[ωB97M-V//ωB97X-D3(BJ)] gas-phase dissociative ionization e⁻ + Ta(SiMe3)F4 → TaF4 + SiMe3⁺ + 2 e⁻ (remark: not checked against measurements): thermochemical threshold energy at 0 K = 8.61 eV
[B2GP-PLYP-D3(BJ)//ωB97X-D3(BJ)] gas-phase dissociative ionization e⁻ + Zr(NEt2) → Zr + NEt2⁺ (rearranged) + 2 e⁻ (remark: not checked against measurements; a ground state's spin is unsure; an atom's spin-orbit lowering may be too small): thermochemical threshold energy at 0 K = 8.57 eV
[ωB97M-V//ωB97X-D3(BJ)] gas-phase dissociative electron attachment e⁻ + ZnMe(NCO) → ZnMe + NCO⁻ (remark: not checked against measurements): thermochemical threshold energy at 0 K = 1.12 eV
[ωB97M-V//ωB97X-D3(BJ)] the gas-phase dissociative ionization e⁻ + C6F14 → n-C3F7⁺ + n-C3F7 + 2 e⁻, parent molecule: perfluorohexane: thermochemical threshold energy at 0 K = 12.69 eV
[CCSD(T)//ωB97X-D3(BJ)] gas-phase ion-pair formation e⁻ + WMe4 → WMe3⁺ + CH3⁻ + e⁻ (remark: not checked against measurements; a ground state's spin is unsure): thermochemical threshold energy at 0 K = 9.87 eV
[r2SCAN-D4//ωB97X-D3(BJ)] gas-phase electron-impact dissociative ionization e + NiCl(OH) → Ni(OH)⁺ + Cl + 2e (remark: not checked against measurements): thermochemical threshold energy at 0 K = 12.78 eV
[r2SCAN-D4//ωB97X-D3(BJ)] the gas-phase dissociative electron attachment e⁻ + TaBr → Ta⁻ + Br (remark: not checked against measurements; includes a large, rough spin-orbit shift; a ground state's spin is unsure; an atom's spin-orbit lowering may be too small): thermochemical threshold energy at 0 K = 3.54 eV
[CCSD(T)//ωB97X-D3(BJ)] gas-phase dissociative ionization e⁻ + TeHPh → TeH + Ph⁺ + 2 e⁻ (remark: not checked against measurements): thermochemical threshold energy at 0 K = 10.92 eV